Computed values

| formula | theory | remark | reaction energy (each species adsorbed separately) [eV] |
|---|---|---|---|
| reaction Zr(MeCp)(CH3)* → Zr(CH3)* + (MeCp)* on Al-terminated D023-ZrAl3(110) | rev-vdW-DF2 | this method puts whole depositions too far uphill | 1.51 |